DFT results

* AgS2 (silver sulfide) (Pa-3), (001) facet, 6.1 Å film: vdW-DF-cx calculated band gap 0.00 eV
* (11-20) Hg1 Se2 Te3 Zn4 surface (R3m), 8.5 Å film: HSE calculated band gap 2.20 eV
* Fe8Al3 intermetallic (R-3m): PBEsol+SOC calculated band gap 0.00 eV
* Co5CuGa4 intermetallic (P4/mmm), (110) facet, 8.0 Å film: HSE calculated band gap 0.00 eV
* As1 Cr1 Te1 (P213): HISS calculated band gap 1.37 eV
* MoZr3O8 (molybdenum zirconium oxide) (C222): r²SCAN calculated band gap 0.00 eV
* Pd2Au3Sn2 intermetallic (C2/m), (010) facet, 7.0 Å film: HSE calculated band gap 0.00 eV
* bowieite (Rh2S3): HSE calculated band gap 1.17 eV [experiment: band gap 0.8 eV (orthorhombic, thermal gap)]
* P2WO8 (P-3m1), sheet, 2 layers: GGA-PBEsol calculated band gap 1.63 eV
* CsSnS3 (cesium tin sulfide) (P-1), (110) facet, 14.4 Å film: HSE calculated band gap 3.02 eV [experiment: bulk CsSnS3 (triclinic, P-1): band gap 2.44 eV]
* YAgS2 (yttrium silver sulfide) (P3m1), (11-20) facet, 8.0 Å film: HSE calculated band gap 3.36 eV
* (11-20) hexagonal close-packed Sn surface, 10.1 Å film: rVV10 calculated band gap 0.00 eV [experiment: bulk Sn (α): band gap 0.0 eV (0 K, direct)]
* FeBi2 intermetallic (I4/mcm): HSE12 calculated band gap 0.00 eV
* Pt5NiCu4 (P4/mmm): HSE calculated band gap 0.00 eV
* Cr8N (chromium nitride) (P42/mnm): HSE calculated band gap 0.00 eV
* Hf2RhAu3 (P4mm), (110) surface, 7.4 Å film: HSE calculated band gap 0.00 eV